## Nb2S3Se, sheet
HSE06 results
remark: doubtful: this k-mesh is coarse for a metal
electron work function: 6.16 eV

## Cd2SbCl (R3m)
PBE+D3(BJ) results
remark: without LO-TO splitting
top zone-centre optical mode: 180 cm^-1